DFT results

Task: estimate the PET-OMat-S (machine-learned potential) result for Co1 Fe2 Ni1 (No. 63).
Answer: wavenumber of the lowest-lying optical phonon at the Brillouin zone centre (negative if imaginary) 94.72 cm⁻¹

Task: estimate the rev-vdW-DF2 result for GaN (P63/mmc) (remark: doubtful).
Answer: wavenumber of the lowest-lying optical phonon at the Brillouin zone centre (negative if imaginary) 13.15 cm⁻¹

Q: What does SevenNet-l3i5 (machine-learned potential) give for Ge4 S3 Sn1 Te2 (No. 107)?
A: The wavenumber of the lowest-lying optical phonon at the Brillouin zone centre (negative if imaginary) is -133.0 cm⁻¹.

Q: What does PBE+D3 give for Al1 As3 In3 P1 (No. 156)?
A: The wavenumber of the lowest-lying optical phonon at the Brillouin zone centre (negative if imaginary) is 33.90 cm⁻¹.

Q: What does PBE+D3(BJ) give for Al4Se3S (P3m1)?
A: The wavenumber of the lowest-lying optical phonon at the Brillouin zone centre (negative if imaginary) is 21.52 cm⁻¹ and the ⟨ε_∞⟩ is 6.552.

Task: estimate the MACE-MPA-0 (machine-learned potential) result for Mo2HfTiO8 (Immm).
Answer: wavenumber of the lowest-lying optical phonon at the Brillouin zone centre (negative if imaginary) -121.2 cm⁻¹

Task: estimate the DFT-PBEsol result for Ga2 N1 P1 (No. 156) (at the lattice parameters of Al2NP).
Answer: wavenumber of the lowest-lying optical phonon at the Brillouin zone centre (negative if imaginary) 85.13 cm⁻¹

Task: estimate the PET-OMat-S (machine-learned potential) result for a sheet of CdF2 (+3.2% uniaxial strain along a shortest lattice vector, other dimensions held).
Answer: wavenumber of the lowest-lying optical phonon at the Brillouin zone centre (negative if imaginary) 225.3 cm⁻¹

Q: What does DFT-PBE give for Cd1 Li3 (No. 225)?
A: The wavenumber of the lowest-lying optical phonon at the Brillouin zone centre (negative if imaginary) is 172.6 cm⁻¹.

Q: What does MACE-MPA-0 (machine-learned potential) give for Al6N3P2As (P3m1)?
A: The wavenumber of the lowest-lying optical phonon at the Brillouin zone centre (negative if imaginary) is 59.91 cm⁻¹.

Task: estimate the PET-OMAD-S+D3(BJ) (machine-learned potential) result for HfZrSe4 (P-3m1) (+1% biaxial strain in the (0001) plane).
Answer: wavenumber of the lowest-lying optical phonon at the Brillouin zone centre (negative if imaginary) 34.84 cm⁻¹

Q: What does PET-OMat-S (machine-learned potential) give for VNbC2 (P-6m2) (-3% biaxial strain in the (0001) plane, other dimensions held)?
A: The wavenumber of the lowest-lying optical phonon at the Brillouin zone centre (negative if imaginary) is 210.3 cm⁻¹.

Q: What does rev-vdW-DF2 give for 1T-PtSe2 (shear strain of +1.5% between the [1-100] and [0001] directions)?
A: The wavenumber of the lowest-lying optical phonon at the Brillouin zone centre (negative if imaginary) is 164.1 cm⁻¹.

Task: estimate the DFT-PBEsol result for As1 Cd1 P1 Sn1 (No. 160) (remark: doubtful: differences from other cells or methods may come from unequal k-meshes, smearings or other settings).
Answer: wavenumber of the lowest-lying optical phonon at the Brillouin zone centre (negative if imaginary) 43.78 cm⁻¹

Q: What does PET-MAD-S 1.6 (machine-learned potential) give for Te1 Zn1 (No. 181)?
A: The wavenumber of the lowest-lying optical phonon at the Brillouin zone centre (negative if imaginary) is 54.16 cm⁻¹.

Q: What does DFT-PBE give for a 2D sheet of S1 Se1 Zr1?
A: The wavenumber of the lowest-lying optical phonon at the Brillouin zone centre (negative if imaginary) is 107.8 cm⁻¹.

Q: What does PET-MAD-S 1.6 (machine-learned potential) give for KBaF3 (Pm-3m)?
A: The wavenumber of the lowest-lying optical phonon at the Brillouin zone centre (negative if imaginary) is -158.0 cm⁻¹.

Q: What does Stillinger-Weber (force field) give for Hg2SSe (R3m)?
A: The wavenumber of the lowest-lying optical phonon at the Brillouin zone centre (negative if imaginary) is 49.95 cm⁻¹.

Q: What does DFT-PBEsol give for Ag2 Mg1 (No. 63)?
A: The wavenumber of the lowest-lying optical phonon at the Brillouin zone centre (negative if imaginary) is 64.02 cm⁻¹.

Q: What does SevenNet-0 (machine-learned potential) give for Hf2 N7 Ti2 Zr3 (No. 12)?
A: The wavenumber of the lowest-lying optical phonon at the Brillouin zone centre (negative if imaginary) is 81.41 cm⁻¹.

Task: estimate the DFT (LDA) result for Mo1 S1 Se1 (No. 187) (-1% (0001) biaxial strain).
Answer: wavenumber of the lowest-lying optical phonon at the Brillouin zone centre (negative if imaginary) 32.92 cm⁻¹

Q: What does BKS (force field) give for orthorhombic tridymite (SiO2) (C2221) (+1% biaxial strain in the (001) plane)?
A: The wavenumber of the lowest-lying optical phonon at the Brillouin zone centre (negative if imaginary) is 35.63 cm⁻¹.

Q: What does PET-OMat-S (machine-learned potential) give for Ca3 O7 P1 V1 (No. 107)?
A: The wavenumber of the lowest-lying optical phonon at the Brillouin zone centre (negative if imaginary) is -500.6 cm⁻¹.

Task: estimate the DFT-PBEsol result for GeSi3 (R3m).
Answer: wavenumber of the lowest-lying optical phonon at the Brillouin zone centre (negative if imaginary) 89.81 cm⁻¹